GGA-PBEsol gives AlPt5P (P4/mmm) a lowest optical phonon frequency at Γ (imaginary shown as negative) of 68.54 cm⁻¹.
HSE gives β-HfMo2O8 (C2/c) (+1% biaxial strain in the (001) plane) a computed lowest direct bandgap of 4.450 eV.
GGA-PBEsol gives LuHfZr2 (Cmmm) a ρ_calc of 9.698 g/cm³, a mean nearest-neighbour distance of 3.177 Å, a lattice constant a of 6.393 Å, a lattice constant b of 9.035 Å, a lattice parameter c of 3.177 Å and a mean bond length between the Lu site and its 12 nearest neighbours of 3.189 Å.
GGA-PBEsol predicts that Mg4TeSe3 (Pm-3m) has a highest Γ-point phonon frequency of the simulation cell of 276.4 cm⁻¹ and a mixing enthalpy with respect to Fm-3m MgSe and Fm-3m MgTe of 43.42 meV atom⁻¹.